{"compound": "lead zinc iodide (Pb2ZnI6)", "space_group": "P3m1", "method": "SevenNet-l3i5+D3(BJ) (machine-learned potential)", "C44 [GPa]": 4.20, "Hill-averaged Poisson ratio": 0.393}
{"compound": "In2PN", "space_group": "P-4m2", "method": "PBEsol+D3(BJ)-ATM", "cell volume per atom [A^3/atom]": 20}
{"compound": "tetragonal RuTa", "system": "at 3 GPa", "method": "DFT (PBEsol)", "density of states N(E) averaged over approximately EF ± 0.2 eV [states/eV per atom]": 0.951, "average Fermi velocity [10⁵ m/s]": 5.162}
{"compound": "Mg2SSe", "space_group": "P-4m2", "system": "+3.6% biaxial strain in the (001) plane", "method": "PET-OMat-S (machine-learned potential)", "cell volume per atom [A^3/atom]": 25}
{"compound": "titanium silicide (TiSi)", "space_group": "Cmmm", "system": "-4.5% biaxial strain in the (001) plane", "method": "SCAN", "calculated electronic band gap [eV]": 0.0, "measured": "unstrained TiSi (Pnma): band gap 0 eV (metallic, no gap)"}
{"compound": "barium lead tin oxide (Ba2PbSn3O9)", "space_group": "P4/mmm", "system": "+1.2% shear strain between [100] and [001]", "method": "DFT (PBE)", "energy relative to the unstrained structure [meV/atom]": 0.543, "shear stress [GPa]": 0.997}
{"compound": "CdTl2Se2O6", "space_group": "R-3m", "system": "on the lattice of K2CdSe2O6", "method": "DFT (r2SCAN)", "hole conductivity effective mass (directional harmonic mean) [m0]": 1.265}
{"compound": "lanthanum bismuth titanium oxide (LaBiTi2O6)", "space_group": "R32", "system": "at 7.5 GPa", "method": "DFT (PBE)", "density of states N(E) averaged over approximately EF ± 0.2 eV [states/eV per atom]": 0.353}
{"compound": "GaAlInP3", "space_group": "P3m1", "system": "P3m1 order with 33% unlike pairs", "method": "PET-OMAD-S+D3(BJ) (machine-learned potential)", "cell volume per atom [A^3/atom]": 21}
{"compound": "lanthanum yttrium scandium oxide (LaYSc2O6)", "space_group": "P3m1", "method": "DFT (PBEsol)", "E_form [eV atom⁻¹]": -3.5}
{"compound": "ordered Ge0.25Si0.75O2", "space_group": "P-4m2", "system": "at 3 GPa", "method": "DFT (PBE)", "remark": "doubtful", "hole conductivity effective mass (directional harmonic mean) [m0]": 1.843}
{"compound": "GaNb2C MAX phase", "space_group": "P63/mmc", "method": "PET-OMat-S (machine-learned potential)", "Voigt–Reuss–Hill shear modulus [GPa]": 96.76, "Hill Young's modulus EH [GPa]": 244.8, "C11 [GPa]": 286.0, "C12 [GPa]": 96.09, "C13 [GPa]": 134.9, "C33 [GPa]": 260.8}